DFT results

Calculations on CaZnHf2O6 (Imm2) with GGA-PBEsol yield an enthalpy of formation of -2.97 eV/atom.
Calculations on CdInAlSe4 (I-4) (on the lattice of MgInAlSe4) with r²SCAN yield a nearest-neighbor distance averaged over all atoms of 2.461 angstrom and a Cd-site bond length averaged over the 4 nearest neighbours of 2.649 angstrom.
With r²SCAN, we obtain for Ti<sub>4</sub>AgZn (P4/mmm) a phonon resistivity ρ<sub>ph</sub> perpendicular to c at T = 300 K of 50.09 μΩ-cm, a c-axis electron-phonon resistivity at 300 K of 46.70 μΩ-cm, an EPC constant λ of 0.368 and a conduction-electron mean free path at 300 K of 4.277 nm.
Calculations on monoclinic Hg3SSeTe (No. 4) with Stillinger-Weber (force field) yield a mean atomic volume of 28.7 Å³ per atom.
With PET-OMAD-S (machine-learned potential), we obtain for AlPtCu4 (F-43m) a longitudinal wave velocity of the polycrystalline aggregate of 4.615 km/s, a transverse sound velocity v<sub>t</sub> of the polycrystalline aggregate of 1.991 km/s and a Debye temperature Θ<sub>D</sub> from the average sound velocity of 288.9 K.
With HSE, we obtain for Mg<sub>2</sub>Cd<sub>2</sub>S<sub>3</sub>Te (Cmmm) (remark: without LO-TO splitting) a highest optical phonon frequency at Γ of 261 1/cm.
With PET-MAD-S 1.6 (machine-learned potential), we obtain for Ba<sub>2</sub>Ra<sub>4</sub>As<sub>3</sub>I<sub>3</sub> (P-1) an incompressibility of 22 GPa.
With r²SCAN, we obtain for TaTi<sub>3</sub>CN (Cm) a density of 7.456 g cm⁻³, a nearest-neighbor distance averaged over all atoms of 2.091 angstrom, a cell length a of 9.756 angstrom, a b of 3.043 angstrom, a c of 5.322 angstrom and a β (conventional cell) of 98.79 degrees.
With DFT-LDA, we obtain for In<sub>2</sub>Al<sub>2</sub>PSb<sub>3</sub> (P-4m2) an electron effective mass of 0.05 m_0.
Calculations on YAgP (P-6m2) with GGA-PBEsol yield a mean atomic volume of 19.4 Å³ per atom.
Calculations on Zr3Pd4Bi4 (I-42m) with HSE yield an enthalpy of formation of -0.73 eV/atom.
Calculations on WNi4 (I4/m) (+2.4% uniaxial strain along [110], other dimensions held) with r2SCAN+SOC yield a density of states N(E) averaged over approximately E<sub>F</sub> ± 0.2 eV of 0.875 states/eV per atom.